* InN3ScY (P3m1, #156): SevenNet-l3i5 (machine-learned potential) (remark: without LO-TO splitting) highest zone-center phonon 591 cm-1
* Se2Zr, 2D form: PBEsol (remark: without LO-TO splitting) highest zone-center phonon 257 cm-1